First-principles data

## Rb₂GeAs₂Se₆ (space group P3̄, No. 147)
r²SCAN+rVV10 results
first-neighbor distance r(As–Se): 2.40 angstrom
first-neighbor distance r(Ge–Se): 2.57 angstrom
first-neighbor distance r(Rb–Se): 3.44 angstrom

## Hf₂TiPd (space group P4/mmm, No. 123)
r2SCAN results
first-neighbor distance r(Hf–Pd): 2.88 angstrom
first-neighbor distance r(Hf–Ti): 2.92 angstrom

## Ag2CuGaSe4 (space group I-4)
r2SCAN results
first-neighbor distance r(Cu–Se): 2.37 angstrom
first-neighbor distance r(Ga–Se): 2.42 angstrom
first-neighbor distance r(Ag–Se): 2.60 angstrom

## CaLaAl (space group R3̄m, No. 166)
r2SCAN results
shortest Al–Al bond length: 2.68 angstrom
first-neighbor distance r(La–Al): 3.14 angstrom
first-neighbor distance r(Ca–Al): 3.21 angstrom